Computed values

We ran GGA-PBEsol on Ti2PdNiSi4 [Pm] (at 1.5 GPa) and found that its lattice parameter a is 4.718 angstrom, its cell parameter along the b axis is 3.702 angstrom, its c lattice constant is 6.275 angstrom, its mass density is 5.659 g/cm³, its mean NN distance is 2.397 angstrom and its distance from silicon to the closest atom in its first coordination shell is 2.352 angstrom. We ran PBE+U on O₇Rb₂Sb₂V₂ [P-3m1] and found that its atomic volume is 21 Å³/atom. When 2H-Si is calculated with GW (G0W0 from LDA), the calculated minimum direct band gap is 1.664 eV. Experiment gives Si (diamond, Fd-3m) a smallest direct gap of 3.4 eV (approximate). When Zn2SeS [P-4m2] (+1% biaxial strain in the (001) plane) is calculated with CHGNet 0.3.0 (machine-learned potential), the minimum optical phonon frequency ω_min at the Γ point (imaginary modes negative) is 90.65 cm⁻¹.